Computed values

crystal & symmetry & case & theory & remark & result & experiment \\
\hline
AuNa$_2$ & #140 & (101) facet, 4.4 Å slab & PBE+D4 & doubtful: it includes the strain energy of another functional's geometry & surface energy per unit area 0.42 J/m^2 & - \\
RbCsI$_2$ & #166 & neutral Rb vacancy (VRb), calculated in a cell of 28 atoms & PBE & - & largest on-site spin moment 0.054 μB & - \\
Ni$_2$Cu$_3$La & #65 & - & optB86b-vdW & - & calculated band gap 0.00 eV & Ni2Cu3La (Haucke compound, P6/mmm): band gap 0 eV (a metal, no gap) \\
Ta4As3P & C2 & Sb substituting for As (site 2 of 2), 1 in 12 & r²SCAN & doubtful & calculated energy gap between occupied and unoccupied states 0.141 eV & - \\
Ge$_3$Hf$_3$N$_8$ & #174 & - & PBE & - & a 8.581 angstrom; unit cell dimension c 3.280 angstrom & - \\
Ti$_2$Y$_2$GeSi & #99 & - & LAK & - & DOS within ~0.4 eV of E$_F$ 0.894 states/eV per atom & - \\
Ruddlesden–Popper CdCs$_2$Cl$_4$ & - & (100) facet, 13.4 Å slab & HSE06 & - & E$_{vac}$ − E$_{CBM}$ 2.61 eV & - \\
Sr2ZrTiO6 & I4/m & (100) surface, 11.1 Å film & HSE06+D3(BJ) & - & calculated band gap 4.68 eV & - \\